Calculated properties

Formula; Space group; Method; Result
YMgScSe4; Imma; r2SCAN + SOC; "energy separation between the VBM and the split-off band 0.40 eV; spin-splitting energy ΔE (VB) 0.00 meV; valence-band linear Rashba/Dresselhaus spin-splitting coefficient 0.00 eV Å; CB spin splitting 0.00 meV; conduction band spin splitting parameter αc 0.00 eV Å"
ZrRhSb; F-43m; r2SCAN + SOC; "energy separation between the VBM and the split-off band 0.17 eV; spin-splitting energy ΔE (VB) 0.00 meV; CB spin splitting 6 meV; conduction band spin splitting parameter αc 0.14 eV Å"
Zn2Si2As3P; C2; r2SCAN + SOC; "energy separation between the VBM and the split-off band 0.23 eV; spin-splitting energy ΔE (VB) 4 meV; valence-band linear Rashba/Dresselhaus spin-splitting coefficient 0.22 eV Å; CB spin splitting 0.00 meV"
Rb3AsS4; I-43m; r2SCAN + SOC; "energy separation between the VBM and the split-off band 0.038 eV; spin-splitting energy ΔE (VB) 0.00 meV; CB spin splitting 0.00 meV"
YMgScS4; Imma; r2SCAN + SOC; "energy separation between the VBM and the split-off band 0.094 eV; spin-splitting energy ΔE (VB) 0.00 meV; valence-band linear Rashba/Dresselhaus spin-splitting coefficient 0.00 eV Å; CB spin splitting 0.00 meV; conduction band spin splitting parameter αc 0.00 eV Å"
TiRhAs; F-43m; r2SCAN + SOC; "energy separation between the VBM and the split-off band 0.14 eV; spin-splitting energy ΔE (VB) 0.00 meV; CB spin splitting 0.00 meV"
Na8ZrP4; Fd-3m; r2SCAN + SOC; "energy separation between the VBM and the split-off band 0.023 eV; spin-splitting energy ΔE (VB) 0.00 meV; valence-band linear Rashba/Dresselhaus spin-splitting coefficient 0.00 eV Å; CB spin splitting 0.00 meV; conduction band spin splitting parameter αc 0.00 eV Å"
AcIBrF; R3m; r2SCAN + SOC; "energy separation between the VBM and the split-off band 0.98 eV; spin-splitting energy ΔE (VB) 0.00 meV; CB spin splitting 0.00 meV"
LiMg2ScS4; P2/m; r2SCAN + SOC; "energy separation between the VBM and the split-off band 0.091 eV; spin-splitting energy ΔE (VB) 0.00 meV; valence-band linear Rashba/Dresselhaus spin-splitting coefficient 0.00 eV Å; CB spin splitting 0.00 meV; conduction band spin splitting parameter αc 0.00 eV Å"
NaCa2LaSe4; P2/m; r2SCAN + SOC; "energy separation between the VBM and the split-off band 0.36 eV; spin-splitting energy ΔE (VB) 0.00 meV; valence-band linear Rashba/Dresselhaus spin-splitting coefficient 0.00 eV Å; CB spin splitting 0.00 meV; conduction band spin splitting parameter αc 0.00 eV Å"
CuCl-IV; -; r2SCAN + SOC; "energy separation between the VBM and the split-off band 0.084 eV; spin-splitting energy ΔE (VB) 0.00 meV; valence-band linear Rashba/Dresselhaus spin-splitting coefficient 0.00 eV Å; CB spin splitting 0.00 meV; conduction band spin splitting parameter αc 0.00 eV Å"
BaSr2O3; P-3m1; r2SCAN + SOC; "energy separation between the VBM and the split-off band 0.16 eV; spin-splitting energy ΔE (VB) 0.00 meV; valence-band linear Rashba/Dresselhaus spin-splitting coefficient 0.00 eV Å; CB spin splitting 0.00 meV; conduction band spin splitting parameter αc 0.00 eV Å"